Simulation summary

At the LAK level, cubic Li2AgIn (No. 216) (remark: not checked against measurements) shows a ballistic conductance per area (across the (001) plane) of 0.782 ×10¹⁵ S/m², a ballistic conductance per area (across the (110) plane) of 0.760 ×10¹⁵ S/m², a ballistic conductance per area (across the (111) plane) of 0.786 ×10¹⁵ S/m² and a ballistic conductance per area (mean over all planes) of 0.776 ×10¹⁵ S/m².

According to r²SCAN, beta-PdCu (DFT-r2SCAN optimised crystal structure) has a ballistic conductance per area (across the (001) plane) of 0.824 ×10¹⁵ S/m², a ballistic conductance per area (across the (110) plane) of 0.721 ×10¹⁵ S/m² and a ballistic conductance per area (across the (111) plane) of 0.758 ×10¹⁵ S/m².

According to r2SCAN + spin-orbit coupling, SrPt2 (Fd-3m) (r2SCAN structure) has a ballistic conductance per area (across the (001) plane) of 0.537 ×10¹⁵ S/m², a ballistic conductance per area (across the (110) plane) of 0.548 ×10¹⁵ S/m² and a ballistic conductance per area (across the (111) plane) of 0.530 ×10¹⁵ S/m².

According to PBEsol, Nb2CS MAX phase (DFT-r2SCAN optimised crystal structure) has a ballistic conductance per area (across the (0001) plane) of 0.363 ×10¹⁵ S/m², a ballistic conductance per area (across the (10-10) plane) of 0.759 ×10¹⁵ S/m², a ballistic conductance per area (across the (11-20) plane) of 0.746 ×10¹⁵ S/m² and a ballistic conductance per area (across the (10-11) plane) of 0.748 ×10¹⁵ S/m².

According to r²SCAN, tetragonal YRe4Si2 (No. 136) (DFT-r2SCAN optimised crystal structure) has a ballistic conductance per area (across the (001) plane) of 0.594 ×10¹⁵ S/m², a ballistic conductance per area (across the (100) plane) of 0.378 ×10¹⁵ S/m², a ballistic conductance per area (across the (110) plane) of 0.357 ×10¹⁵ S/m², a ballistic conductance per area (across the (101) plane) of 0.570 ×10¹⁵ S/m² and a ballistic conductance per area (across the (111) plane) of 0.544 ×10¹⁵ S/m².

According to LAK, LaPd2Al3 (P6/mmm) (r2SCAN structure) has a ballistic conductance per area (across the (0001) plane) of 0.443 ×10¹⁵ S/m², a ballistic conductance per area (across the (10-10) plane) of 0.644 ×10¹⁵ S/m², a ballistic conductance per area (across the (11-20) plane) of 0.658 ×10¹⁵ S/m² and a ballistic conductance per area (across the (10-11) plane) of 0.611 ×10¹⁵ S/m².

At the PBEsol level, A15 Nb3Al (Pm-3n) (r2SCAN structure) (remark: the lattice has imaginary phonons at 295 K in one or more functionals) shows a ballistic conductance per area (across the (001) plane) of 0.949 ×10¹⁵ S/m², a ballistic conductance per area (across the (110) plane) of 0.996 ×10¹⁵ S/m² and a ballistic conductance per area (across the (111) plane) of 1.01 ×10¹⁵ S/m².

At the r²SCAN level, BaCu2Sb2 (P4/nmm) (r2SCAN structure) shows a ballistic conductance per area (across the (001) plane) of 0.171 ×10¹⁵ S/m², a ballistic conductance per area (across the (100) plane) of 0.477 ×10¹⁵ S/m², a ballistic conductance per area (across the (110) plane) of 0.413 ×10¹⁵ S/m², a ballistic conductance per area (across the (101) plane) of 0.447 ×10¹⁵ S/m² and a ballistic conductance per area (across the (111) plane) of 0.402 ×10¹⁵ S/m².